We ran SCAN on rhombohedral InAlO3 [#155] and found that its computed electronic band gap is 2.88 eV. We ran PBEsol on orthorhombic PdNi2 [#71] and found that its a-axis lattice constant is 2.605 Å, its lattice parameter b is 3.523 Å, its lattice parameter c is 7.776 Å, its ρ_calc is 10.42 g/cm^3, its average nearest-neighbor distance ⟨d_NN⟩ is 2.513 Å and its minimum distance between any two atoms is 2.497 Å. When a neutral Ta-site vacancy (site 2 of 2) in monoclinic ordered Ta0.75Nb0.25S2 [#12] (24 atoms per supercell) is calculated with optB88-vdW (remark: doubtful: the average over energy may be far from the value at the Fermi level itself, and can even change the other way), the density of states within about 0.4 eV of the Fermi energy is 0.439 states/eV per atom. We ran LDA on the (10-10) surface of B6N3AsP2 [P31m] (8.7 Å film) and found that its electron affinity (EA) is 4.21 eV. When the (010) surface of monoclinic Ge3SSeTe [#8] (thickness t = 7.9 Å) is calculated with LDA, the electron affinity (EA) is 4.28 eV. We ran PBE on a neutral Zn-site vacancy (site 1 of 5) in rhombohedral Mg2Zn5O7 [#160] (42 atoms per supercell) (remark: doubtful: the moment doesn't fit the electron count, so bands are partly filled on this k-mesh) and found that its cell spin magnetic moment is 1.795 Bohr magnetons and its maximum local spin moment is 0.340 Bohr magnetons. We ran PBE on the (11-20) surface of rhombohedral BaYbPBr [#160] (thickness t = 4.4 Å) (remark: 4f levels left out) and found that its VBM depth below vacuum is 3.39 eV. When the (110) surface of KNaH2 [P4/mmm] (10.3 Å film) is calculated with optB88-vdW, the electron affinity (EA) is 0.86 eV. We ran PBEsol on Ge on the In site in trigonal ordered In0.5Ga0.5P0.5Sb0.5 [#156] (sublattice concentration 1/9) and found that its a-axis lattice constant is 4.208 Å, its lattice parameter c is 6.996 Å, its ⟨d_NN⟩ (dopant site, 4-fold coordination) is 2.548 Å and its relative change in volume per atom is -0.595 %. When Ru3Ni [Pmmm] is calculated with PET-OMat-S (machine-learned potential), the lowest q = 0 optical phonon frequency ν_opt (minus sign if imaginary) is 135.8 cm^-1. When trigonal B6P5N [#157] is calculated with PBEsol+D3, the effective mass of electrons is 0.34 mₑ. We ran LDA on a sheet of Sb2STe2 [R3m] (2 layers) (remark: doubtful) and found that its VBM depth below vacuum is 5.93 eV. We ran HSE06@PBE on the (100) surface of monoclinic magnesium metasilicate [#12] (thickness t = 18.9 Å) and found that its VBM depth below vacuum is 9.10 eV. When a sheet of Sc2Ge2S5 [P-3m1] (1 layer) is calculated with LDA, the computed electronic band gap is 0.81 eV. We ran PBEsol on monoclinic vanadyl phosphate [#12] and found that its a-axis lattice constant is 8.889 Å, its lattice parameter b is 6.203 Å and its lattice parameter c is 6.202 Å. When the (001) surface of cubic chromium monosilicide [#198] (thickness t = 4.5 Å) is calculated with PBEsol (remark: doubtful), the average nearest-neighbor distance ⟨d_NN⟩ is 2.246 Å, the slab thickness between the outermost nuclei is 2.739 Å and the minimum distance between any two atoms is 2.156 Å.